Computed values

[r²SCAN] Ba3Ga3Si (No. 44): Ga–Si nearest-neighbor distance = 2.49 angstrom, nearest-neighbour spacing d(Ga–Ga) = 2.56 angstrom, Ba–Ga nearest-neighbor distance = 3.49 angstrom, Ba–Si nearest-neighbor distance = 3.49 angstrom
[r²SCAN] Ba2Al3Ge (No. 25): Al–Ge nearest-neighbor distance = 2.55 angstrom, nearest-neighbour spacing d(Al–Al) = 2.58 angstrom, Ba–Al nearest-neighbor distance = 3.63 angstrom, Ba–Ge nearest-neighbor distance = 3.65 angstrom
[r²SCAN] Ce2Si7 (No. 65): nearest-neighbour spacing d(Si–Si) = 2.50 angstrom, Ce–Si nearest-neighbor distance = 3.01 angstrom
[r²SCAN+U] CaAcMo2O8 (No. 82): Mo–O nearest-neighbor distance = 1.78 angstrom, Ca–O nearest-neighbor distance = 2.46 angstrom, Ac–O nearest-neighbor distance = 2.56 angstrom
[r²SCAN] CaNiZn2 (No. 63): Ni–Zn nearest-neighbor distance = 2.45 angstrom, Ca–Ni nearest-neighbor distance = 2.84 angstrom
[r²SCAN] Hf6MoPd (No. 139): Hf–Mo nearest-neighbor distance = 2.85 angstrom, Hf–Pd nearest-neighbor distance = 2.85 angstrom, nearest-neighbour spacing d(Hf–Hf) = 3.06 angstrom
[r²SCAN+rVV10] Cu3AlTe4 (No. 121): Cu–Te nearest-neighbor distance = 2.53 angstrom, Al–Te nearest-neighbor distance = 2.63 angstrom
[r²SCAN+rVV10] KLiInCl5 (No. 15): Li–Cl nearest-neighbor distance = 2.32 angstrom, In–Cl nearest-neighbor distance = 2.51 angstrom, K–Cl nearest-neighbor distance = 3.05 angstrom
[r²SCAN] K2Ce(PO4)2 (I41/amd): P–O nearest-neighbor distance = 1.54 angstrom, Ce–O nearest-neighbor distance = 2.24 angstrom, K–O nearest-neighbor distance = 2.79 angstrom
[r²SCAN+rVV10] Rb4LiNp3S8 (R-3m): Np–S nearest-neighbor distance = 2.73 angstrom, Li–S nearest-neighbor distance = 2.82 angstrom, Rb–S nearest-neighbor distance = 3.27 angstrom
[r²SCAN+rVV10] sodium hexabromoplatinate (No. 14): Pt–Br nearest-neighbor distance = 2.49 angstrom, Na–Br nearest-neighbor distance = 2.96 angstrom
[r²SCAN] Dy2Zn17 (No. 194): nearest-neighbour spacing d(Zn–Zn) = 2.51 angstrom, Dy–Zn nearest-neighbor distance = 3.03 angstrom
[r²SCAN] Ti5Rh3 (No. 229): Ti–Rh nearest-neighbor distance = 2.69 angstrom, nearest-neighbour spacing d(Ti–Ti) = 2.69 angstrom
[r²SCAN+U+rVV10] RbCrCl3 (No. 15): Cr–Cl nearest-neighbor distance = 2.38 angstrom, Rb–Cl nearest-neighbor distance = 3.32 angstrom
[r²SCAN] SrPd4Au8 (No. 139): Pd–Au nearest-neighbor distance = 2.71 angstrom, Sr–Au nearest-neighbor distance = 3.17 angstrom
[r²SCAN] MoCoIr2 (No. 40): Mo–Ir nearest-neighbor distance = 2.61 angstrom, nearest-neighbour spacing d(Ir–Ir) = 2.64 angstrom, Mo–Co nearest-neighbor distance = 2.64 angstrom
[r²SCAN+rVV10] YAgTe2 (No. 38): Ag–Te nearest-neighbor distance = 2.86 angstrom, Y–Te nearest-neighbor distance = 3.08 angstrom
[r²SCAN+rVV10] Rb2PdSe16 (P-4b2): nearest-neighbour spacing d(Se–Se) = 2.36 angstrom, Pd–Se nearest-neighbor distance = 2.44 angstrom, Rb–Pd nearest-neighbor distance = 3.44 angstrom, Rb–Se nearest-neighbor distance = 3.86 angstrom
[r²SCAN] LaAuAl6 (P4/mmm): nearest-neighbour spacing d(Al–Al) = 2.52 angstrom, Au–Al nearest-neighbor distance = 2.62 angstrom, La–Al nearest-neighbor distance = 3.36 angstrom
[r²SCAN] K4IrO4 (No. 12): Ir–O nearest-neighbor distance = 1.91 angstrom, K–O nearest-neighbor distance = 2.64 angstrom
[r²SCAN+rVV10] KScCl4 (No. 60): Sc–Cl nearest-neighbor distance = 2.40 angstrom, K–Cl nearest-neighbor distance = 3.05 angstrom
[r²SCAN] CuAu4Al (No. 65): Au–Al nearest-neighbor distance = 2.58 angstrom, Cu–Au nearest-neighbor distance = 2.71 angstrom
[r²SCAN+rVV10] BaSr2Al2Sb4 (No. 12): Al–Sb nearest-neighbor distance = 2.68 angstrom, Sr–Sb nearest-neighbor distance = 3.36 angstrom, Ba–Sb nearest-neighbor distance = 3.39 angstrom
[r²SCAN+rVV10] Rb2NaCu2Br6 (No. 12): Cu–Br nearest-neighbor distance = 2.31 angstrom, Na–Br nearest-neighbor distance = 2.89 angstrom, Rb–Br nearest-neighbor distance = 3.43 angstrom
[r²SCAN+U] Cs2RbNpF8 (No. 119): Np–F nearest-neighbor distance = 2.19 angstrom, Rb–F nearest-neighbor distance = 2.92 angstrom, Cs–F nearest-neighbor distance = 2.95 angstrom
[r²SCAN+rVV10] Cs2LiRhI6 (No. 164): Rh–I nearest-neighbor distance = 2.71 angstrom, Li–I nearest-neighbor distance = 2.90 angstrom, Cs–I nearest-neighbor distance = 3.99 angstrom
[r²SCAN] Nb7Mn6 (No. 166): nearest-neighbour spacing d(Mn–Mn) = 2.47 angstrom, nearest-neighbour spacing d(Nb–Nb) = 2.51 angstrom, Nb–Mn nearest-neighbor distance = 2.60 angstrom
[r²SCAN] Ta6O (No. 12): Ta–O nearest-neighbor distance = 2.06 angstrom
[r²SCAN] Pd8Sb2P (C2/m): Pd–P nearest-neighbor distance = 2.31 angstrom, Pd–Sb nearest-neighbor distance = 2.65 angstrom
[r²SCAN+rVV10] NaCuMnTe3 (P21/m): nearest-neighbour spacing d(Cu–Cu) = 2.60 angstrom, Cu–Te nearest-neighbor distance = 2.61 angstrom, Mn–Te nearest-neighbor distance = 2.74 angstrom, Na–Te nearest-neighbor distance = 3.23 angstrom
[r²SCAN+rVV10] Y5Te5Se2 (No. 12): Y–Se nearest-neighbor distance = 2.81 angstrom, Y–Te nearest-neighbor distance = 3.00 angstrom
[r²SCAN] Ti4ZnSnC2 (P-6m2): Ti–C nearest-neighbor distance = 2.12 angstrom, Ti–Zn nearest-neighbor distance = 2.86 angstrom, Ti–Sn nearest-neighbor distance = 2.95 angstrom